Computed values

Within r2SCAN+rVV10, Mg6FePd5In2 (C2/m) (far pair) is found to have a near-Fermi-level density of states (DOS, window half-width ≈ 0.4 eV) of 0.375 states/eV per atom, a spin polarisation in the vicinity of the Fermi level of -7.45 %, a total magnetization of the cell of 4.956 μB and a largest local spin magnetic moment μ_spin of 2.841 μB.
Within DFT-HSE06, Zr3Ge2 (P4/mbm) is found to have a near-Fermi-level density of states (DOS, window half-width ≈ 0.4 eV) of 0.588 states/eV per atom, a G_VRH of 91.63 GPa, a Young's modulus (Voigt–Reuss–Hill average) of 223.9 GPa, an elastic stiffness c11 of 272.8 GPa, an elastic stiffness c12 of 60.14 GPa and an elastic stiffness c13 of 85.34 GPa.
Within DFT-r2SCAN, Pd3In7 (Im-3m) is found to have a near-Fermi-level density of states (DOS, window half-width ≈ 0.4 eV) of 0.239 states/eV per atom.
In3Ga3SeTe5 (Cm) was studied in HSE06+D3, where its calculated minimum direct band gap equals 1.477 eV.